First-principles data

crystal	symmetry	case	functional	remark	result
FeCo3Ga4	P4/mmm	Sn substituting for Ga (next to 4 Co and 4 Fe), 1 in 16	DFT-PBEsol	-	density of states within about 0.4 eV of the Fermi level 0.675 states/eV per atom; net spin moment of the cell 0.000 μB; largest spin moment on one atom 0.000 μB
rhombohedral CuLaO3	-	Br substituting for Cu, sublattice concentration 1/8	DFT-r2SCAN	-	density of states within about 0.4 eV of the Fermi level 0.198 states/eV per atom
GaZn3Nb2	R-3m	Sc substituting for Nb, sublattice concentration 1/8	MS1	-	density of states within about 0.4 eV of the Fermi level 0.474 states/eV per atom
ZnIn2	Fm-3m	-	BLYP	doubtful	density of states within about 0.4 eV of the Fermi level 0.331 states/eV per atom